Computed values

| Formula | System | Theory | Remark | Result |
|---|---|---|---|---|
| the aqueous cleavage of the Si-O bond of Si(OH)F2-OSiH3 (a cluster model of SiO2) by F⁻ | 6 further explicit waters, etchant at 1 mol/L, associative path | r2SCAN-D4/SMD//B3LYP-D4 | this method missed its lab check; in ωB97M-V/SMD it lies below a neighboring minimum, so is no barrier from that side | ΔG of TS1 for Si-F bond formation at 25 °C with respect to the separate reactants 3.4 kJ/mol; free energy of the H-transfer transition state TS3 relative to the isolated reactants at 25 °C 13.8 kJ/mol; Gibbs free energy of the fourth transition state (H transfer) relative to the separated reactants at 25 °C 16.1 kJ/mol |
| SiBr2I2* → SiBr2I* + I* on the Si-terminated tetragonal MoSi2(112) surface | - | RPBE//rev-vdW-DF2 | not checked against measurements; an adsorbate has partly split | energy change of the surface reaction, each species adsorbed on its own -0.75 eV |
| wurtzite Al0.75Sc0.25N with 8.33% B on the cation sublattice | uniform switching path through layered-hexagonal, (0001) film, ε_biax = +1%, one quasirandom Al32Sc12B4N48 cell | r2SCAN+rVV10 | - | transition-state cell volume normalised by the number of cation sites 20.44 Å³; c/a ratio at the saddle point 1.390; theoretical band-gap energy (at the transition state) 2.08 eV |
| isolated Ru adatom on Cu(100) under 1.5% biaxial tensile strain | - | RPBE | the same calculation in r2SCAN+rVV10 missed its lab check on metal adatoms | E_ads (vs. isolated atom, negative = bound) -3.233 eV |